* Ag2 Be1 Se4 Ti1 (space group I-42m): DFT-r2SCAN (remark: doubtful) static k value 12
* Al1 Cl6 Cs2 Li1 (space group Fm-3m), at 0.5 GPa: r2SCAN+D4 static k value 14
* B1 Br1 Mg2 N2 (space group C2/c), at 8 GPa: DFT-PBEsol static k value 10
* Na3ClBr2 (space group P-3m1), at 0.5 GPa: DFT-r2SCAN static k value 6
* S2 Sc2 Se1 (space group Pm): r2SCAN+D3(BJ)-ATM static k value 16
* Be1 Cd1 Se4 Zn2 (space group P-42m): DFT-r2SCAN static k value 9
* Br4 In1 K2 Tl1 (space group P2/m): DFT-PBEsol static k value 12
* La1 Li1 Na1 Sc1 Te4 (space group P2/m): DFT-r2SCAN (remark: doubtful) static k value 19
* Be4SO3 (space group Amm2): r2SCAN+D3(BJ) static k value 9
* Cu4 S1 Te3 Ti1 (space group Cm): DFT-PBEsol (remark: doubtful) static k value 14
* Cs2CaCd2S4 (space group C2/m), on the lattice of Cs2CaCd2Se4: DFT-r2SCAN static k value 14
* Sc2ZnGeO6 (space group R3), +5.4% shear strain between [11-20] and [1-100]: DFT-PBEsol static k value 19
* Cu2 Hf1 S4 Zn1 (space group I-42m), (001) in-plane biaxial strain of -0.8%: DFT-r2SCAN static k value 10
* Rb2KAt3 (space group P-3m1): DFT-PBEsol static k value 6
* Na2 Rb1 Sc3 Te6 (space group Cm): DFT-PBEsol (remark: doubtful) static k value 20
* Co4P4SeS3 (space group R3), +2.4% biaxial strain in the (10-10) plane: DFT-r2SCAN static k value 22